Simulation summary

r²SCAN predicts that ErRhS3 (space group Pnma) has a shear modulus of 57 GPa and a Young's modulus of 144 GPa.

r2SCAN+rVV10 predicts that NbO5Ta (space group P-1) has a shear modulus of 71 GPa and a Young's modulus of 181 GPa.

r²SCAN predicts that AlMo(PO4)3 (space group R-3) has a shear modulus of 50 GPa and a Young's modulus of 121 GPa.

r²SCAN gives LaNbO8Th2 (space group I-42m) a shear modulus of 45 GPa and a Young's modulus of 122 GPa.

r2SCAN+U gives cubic CeO7P2 a shear modulus of 29 GPa and a Young's modulus of 78 GPa.

r²SCAN predicts that Zr4Ge3Si4P (space group Amm2) has a shear modulus of 69 GPa and a Young's modulus of 174 GPa.

r²SCAN gives Gd12O36V11 (space group P-1) a shear modulus of 85 GPa and a Young's modulus of 219 GPa.

r²SCAN gives Mo15N16 (space group Cm) a shear modulus of 191 GPa and a Young's modulus of 478 GPa.

r²SCAN predicts that BaLaPd4Si4 (space group P4/mmm) has a shear modulus of 40 GPa and a Young's modulus of 102 GPa.

r²SCAN gives Al2Nb (space group Cmmm) a shear modulus of 88 GPa and a Young's modulus of 217 GPa.

r2SCAN+rVV10 predicts that CaLu2Te6Zr (space group Fdd2) has a shear modulus of 24 GPa and a Young's modulus of 59 GPa.

r²SCAN gives Al2Mo3N6 (space group P63/mcm) a shear modulus of 204 GPa and a Young's modulus of 495 GPa.

r²SCAN predicts that Al5O12Sc3 (space group Ia-3d) has a shear modulus of 112 GPa and a Young's modulus of 282 GPa.

r2SCAN+rVV10 gives ordered Mg0.5Zn0.5As (space group P21/c) a shear modulus of 33 GPa and a Young's modulus of 84 GPa.

r2SCAN+U+rVV10 gives H13Mn3O17P7 (space group P1) a shear modulus of 9 GPa and a Young's modulus of 21 GPa.

r²SCAN predicts that Cs2Pd9Pt4Rh2Te30 (space group P-31m) has a shear modulus of 23 GPa and a Young's modulus of 59 GPa.

r²SCAN gives Fe6ScSn6 (space group P6/mmm) a shear modulus of 65 GPa and a Young's modulus of 163 GPa.

r²SCAN predicts that La4CuAu2As8 (space group C2) has a shear modulus of 33 GPa and a Young's modulus of 86 GPa.

r²SCAN gives C6Hf5O2W2 (space group R-3m) a shear modulus of 121 GPa and a Young's modulus of 284 GPa.

r2SCAN+rVV10 gives Hf2KLaS6 (space group Pmc21) a shear modulus of 39 GPa and a Young's modulus of 101 GPa.

r2SCAN+rVV10 predicts that F5RbSi (space group Cm) has a shear modulus of 4 GPa and a Young's modulus of 11 GPa.

r²SCAN gives IrLiPt3Zn3 (space group R-3m) a shear modulus of 65 GPa and a Young's modulus of 175 GPa.

r2SCAN+D4 gives SbAsSeS2 (space group Pnma) a shear modulus of 12 GPa and a Young's modulus of 32 GPa.

r²SCAN predicts that ordered Cd0.5Zn0.5P2 (space group P21/c) has a shear modulus of 37 GPa and a Young's modulus of 94 GPa.

r²SCAN gives CoNiPt2 (space group P4/mmm) a shear modulus of 105 GPa and a Young's modulus of 272 GPa.

r²SCAN gives quaternary Heusler CoMnRhSn (space group F-43m) a shear modulus of 76 GPa and a Young's modulus of 197 GPa.

r2SCAN+U+rVV10 predicts that BFHO4V (space group P-1) has a shear modulus of 27 GPa and a Young's modulus of 61 GPa.

r²SCAN predicts that AcAl2 (space group P6/mmm) has a shear modulus of 46 GPa and a Young's modulus of 111 GPa.

r²SCAN gives LiThPtIn (space group F-43m) a shear modulus of 46 GPa and a Young's modulus of 121 GPa.

r²SCAN gives AsLa3Se3 (space group R3c) a shear modulus of 36 GPa and a Young's modulus of 91 GPa.

r2SCAN+rVV10 predicts that PtSbY (space group F-43m) has a shear modulus of 54 GPa and a Young's modulus of 140 GPa.

r²SCAN gives Be2Ge2AsP3 (space group C2) a shear modulus of 68 GPa and a Young's modulus of 161 GPa.